{"formula": "α-cristobalite SiO2(101) with 4.9 single silanols per nm²", "case": "band of the umbrella of CH3 bonded to Al (one mode per cell) at the reacting site after the step O-SiMe3* + AlMe2(OiPr) → O-AlMe(OiPr)* + SiMe4 (earlier: SiMe3(NMe2) binds at O-H and loses NMe2 as HNMe2), 1.6 nm² cell", "xc": "r²SCAN+rVV10", "remark": "such values missed their lab check in r2SCAN+rVV10; the product may have lower forms", "harmonic frequency [1/cm]": 1224, "vibrational wavenumber in the harmonic approximation with hydrogen exchanged for deuterium [1/cm]": 964}
{"formula": "ZrO2(-111) (monoclinic, clean surface)", "case": "surface Zr atom (bonded to H and 6 O; 0.9 Å below the adsorbate-free surface's top heavy atom; one of 2 alike) beside intact adsorbed SiH4, adsorbate coverage of 0.75 per nm²", "xc": "PBEsol ΔSCF on r²SCAN+rVV10 geometries", "remark": "its lab check passed, but had no case like this; at best metastable, as a reacted form is lower; less sure for a transition metal in a compound", "Zr 3d5/2 BE shift from the substrate signal [eV]": -0.18}
{"formula": "gas-phase reaction of RhH(CO)3 with CH3CH2I giving the oxidative-addition product RhH(C2H5)I(CO)3", "xc": "r²SCAN-D4//ωB97X-D3(BJ)", "remark": "the same calculation in ωB97M-V missed its lab check on transition metals' reaction enthalpies", "enthalpy change from reactants to products at 298 K [kJ/mol]": -67.7}
{"formula": "dissociation of adsorbed SiH3CH3 into adsorbed CH3 and SiH3 on the Si-terminated (112) surface of tetragonal MoSi2 carrying 8.1 Cl atoms per nm²", "case": "supercell area of 1.24 nm²", "xc": "RPBE//rev-vdW-DF2", "remark": "the surface itself rearranges; the layer rearranges into a higher form than its reference, and a lower one may exist; the layer has a lower arrangement that the search missed; may include a further rebuilding of the surface", "transition-state energy relative to the separately adsorbed products [eV]": 2.03}